With r2SCAN molecular dynamics, we obtain for a recoiling N atom in Si3N4 (β-Si3N4 structure, on a threefold axis, bonded to 3 Si, 182-atom cell at 0 K, kicked along [0.03 -0.27 0.24 1], 41° from pointing at a bonded neighbour, on a line that passes 0.9 Å from the N atom 2.7 Å ahead, one trajectory after a recoil of 17.2 eV) a time of the highest potential energy of 45.8 fs, a distance of the struck atom from its site (at the highest potential energy) of 2.16 Å, a closest N-N approach in the cell of 1.27 Å, a closest N-Si approach in the cell of 1.36 Å and a closest Si-Si approach in the cell of 2.39 Å. Calculations on the gas-phase abstraction Ru(Me-amd)2(CO)2 + H → Ru(CH3NC(CH3)NCH2)(Me-amd)(CO)2 + H2 (Me-amd: N,N'-dimethylacetamidinate) with r2SCAN-D4//ωB97X-D3(BJ) (remark: the same calculation in ωB97M-V missed its lab check on activation energies) yield an activation enthalpy at 298 K (from separated reactants, doublet path) of -26.8 kJ/mol. With PBEsol on HSE06 geometries, we obtain for N incorporated on the C sublattice next to F incorporated on the C sublattice in 4H-silicon carbide (4H polytype, charge -1, spin 1/2, on the hexagonal site of C and the quasi-cubic site of C, about C1 symmetry, nucleus: Si with 3 C at 1.89 to 1.94 Å, 2.97 Å from the atom with the most spin) a net spin on the atom (in its Voronoi cell) of 0.149 electrons. Calculations on F incorporated on the O sublattice next to C incorporated on the O sublattice in m-hafnium oxide (charge +2, spin 1/2, on the O site with 3 Hf at a mean 2.08 Å and the O site with 3 Hf at a mean 2.08 Å, about C1 symmetry, nucleus: O with 4 Hf at 2.09 to 2.23 Å, 2.68 Å from the atom with the most spin) with HSE06 hybrid DFT yield an isotropic ¹⁷O hyperfine coupling a of -5.73 MHz, an axial ¹⁷O hyperfine coupling b (A∥ = a + 2b) of -2.10 MHz, a quadrupole coupling eQVzz/h of ¹⁷O of -0.91 MHz, a field-gradient asymmetry η of 0.42, a net spin on the atom (in its Voronoi cell) of 0.015 electrons and a net s spin on the atom (in its PAW sphere) of 0.001 electrons. With transition-state theory on r2SCAN+rVV10 (no better than guessing on published processes), we obtain for the initial uptake of tricarbonyl(trimethylenemethane)ruthenium after the inhibitor butanal (100 Pa; a layer with a one-molecule gap in each cell wherever it stays) on bare C54-TiSi2(001) versus amorphous SiO2 with 4.1 OH per nm² (precursor at 10 Pa) (remark: this method missed its lab check on sticking probabilities; first steps on ideal surfaces, not a film's selectivity; one patch of a glass that a learned potential made; the limits are for a further step that takes 1 s or no time; the reference surface relaxed to a lower form; the slab has a lower form; this approach missed its lab check on selectivity; uptake on TiSi2(001) may be too low) a lower limit of log10 of the uptake rate on TiSi2(001) over that on SiO2 (250 °C) of -9.1 and a upper limit of log10 of the uptake rate on TiSi2(001) over that on SiO2 (250 °C) of -7.6. With harmonic transition-state theory on r2SCAN+rVV10//rev-vdW-DF2, we obtain for the reaction H2O* + O* → 2 OH* on Mo(110) precovered with 10.7 O per nm² (periodic surface cell of 1.12 square nanometres) (remark: the same calculation in rev-vdW-DF2 missed its lab check on clean surfaces' barriers; the layer rearranges into a lower form than its reference; the layer has a lower arrangement that the search missed) a log10 of the forward rate constant in s⁻¹ (200 °C, per site at unit coverages) of 8.7, a log10 of the forward rate constant in s⁻¹ (300 °C, per site at unit coverages) of 9.3 and a log10 of the forward rate constant in s⁻¹ (400 °C, per site at unit coverages) of 9.7. Calculations on Li incorporated on the Ca sublattice in cubic calcium fluoride (No. 225) (each chemical potential set to the energy per atom of the pure element) with rev-vdW-DF2 with HSE06 band edges (remark: not checked against measurements) yield a formation energy with Fermi level in mid gap of 4.22 eV and a most stable charge with Fermi level in mid gap of -1 e. Calculations on a Zn atom (bonded to 4 O; 2.91 Å from the defect) at an O vacancy holding one H (charge -1; as H on metal; the missing O was bonded to 2 Ga and 2 Zn; nearest metals Ga at 1.8 Å, Zn at 2.6 Å, Zn at 2.8 Å, Zn at 3.3 Å and Zn at 3.4 Å) in amorphous Ga-Zn oxide (Ga:Zn = 1:2) with r2SCAN meta-GGA (remark: not checked against measurements; a learned potential made the glass; metals trap two of the electrons, and in HSE06 such forms are almost never as stable as charge +1; includes a lasting rearrangement of the glass; without the cell's charged background, about 0.2 eV higher per unit of positive charge; with the core hole its sign may differ) yield an initial-state Zn 1s binding-energy shift (relative to its element's mean in the defect-free film) of 0.50 eV and an initial-state Zn 1s binding-energy shift (relative to the same atom without the defect) of 0.47 eV. With DFT-LDA, we obtain for zinc blende AlN with B on 25% of the cation sites (stress-free, one quasi-random Al36B12N48 cell) (remark: not checked against measurements) a lattice constant a of 4.160 Å. With LAK on r2SCAN geometries, we obtain for a Ga atom (bonded to 4 O; 2.67 Å from the defect) at interstitial H (charge +1; as a hydroxyl; nearest metals Zn at 2.5 Å, In at 2.6 Å, Ga at 2.7 Å, In at 2.8 Å and Zn at 2.9 Å) in a-InGaZnO (In:Ga:Zn = 1:1:4) (remark: such values missed their lab check; a learned potential made the glass) a quadrupole coupling C_Q of ⁷¹Ga of -19.4 MHz. Calculations on the gas-phase dissociative electron attachment e⁻ + Zr(MeCp)Me → Zr(MeCp) + CH3⁻ with r2SCAN-D4//ωB97X-D3(BJ) (remark: not checked against measurements; a ground state's spin is unsure) yield a thermochemical threshold energy at 0 K of 2.99 eV. Calculations on the etch step (*O)SiF3 + HF(g) + HF(g) → *OH + HF(g) + SiF4(g) (HF breaking the last Si-O back bond, with a second HF as the proton's relay; once the site has reacted with 2 HF) on α-cristobalite SiO2(101) surface with a coverage of 4.9 F/nm² (lateral cell size: 1.63 nm²) with HSE06-D3(BJ)//r2SCAN+rVV10 with a CCSD(T) cluster correction (remark: r2SCAN+rVV10 missed its lab check on barriers) yield a transition-state energy (relative to the separated reactants) of 0.77 eV and a reverse barrier (from the adsorbed products) of 1.40 eV. Calculations on fluorinated wz-ZnO(10-10) (11.9 F/nm²) with adsorbed SiH2I2 (adsorbed as the whole molecule, 0.75 per square nanometre) with RPBE-D3//r2SCAN+rVV10 (remark: not checked against measurements; the surface is metastable, as it has a lower form; at best metastable, as a reacted form is lower in r2SCAN+rVV10) yield an adsorption energy (negative if bound) of -0.50 eV. Calculations on InGaZnO4:Ta (R3m, 25% substitution on the Zn site, [Ta] = 3.1×10²¹ cm⁻³) (host crystal with unmixed Ga and Zn layers at its undoped r2SCAN lattice constants, regularly spaced neutral dopants on sites with mirror symmetry only, without spin-orbit effects) with HSE06 on r2SCAN geometries (remark: not checked against measurements; another form is close in energy, and other methods may prefer it; one dopant per cell can't show mixed charge states) yield a number of free electrons per dopant of 2. Calculations on gaseous Si(GeH3)(OMe)3 (name: (germyl)trimethoxysilane) with binary-encounter-Bethe (BEB) theory on Hartree-Fock orbitals with an ωB97M-V threshold (remark: not checked against measurements) yield a total electron-impact ionization cross section at 10 eV of 0.0534 Å², a total electron-impact ionization cross section at 12 eV of 0.370 Å², a total electron-impact ionization cross section at 15 eV of 1.93 Å², a total electron-impact ionization cross section at 20 eV of 5.61 Å², a total electron-impact ionization cross section at 30 eV of 11.9 Å² and a total electron-impact ionization cross section at 50 eV of 17.5 Å². Calculations on full-Heusler Ni2HfSn (Fm-3m) (r2SCAN structure) with HSE06 hybrid DFT yield a ballistic conductance per area (across the (001) plane) of 0.457 ×10¹⁵ S/m², a ballistic conductance per area (across the (110) plane) of 0.476 ×10¹⁵ S/m² and a ballistic conductance per area (across the (111) plane) of 0.495 ×10¹⁵ S/m².